Computed values

Within PBEsol + transition-state theory with r2SCAN vibrations, Cu3Al [Pmmn, #59] (exact stoichiometry, axes chosen so that b > a) (remark: the same calculation in r2SCAN missed its lab check on diffusion in compounds; leaves out a mechanism that could be faster; a lower path may exist) is found to have an activation energy for net-transport (not tracer) diffusion of Cu along the b axis at 300 °C of 1.88 eV, a log10 of the mass-transport (non-tracer) diffusion coefficient of Cu along the b axis in cm²/s at 100 °C of -26.7, a log10 of the mass-transport (non-tracer) diffusion coefficient of Cu along the b axis in cm²/s at 300 °C of -17.8 and a log10 of the mass-transport (non-tracer) diffusion coefficient of Cu along the b axis in cm²/s at 400 °C of -15.3.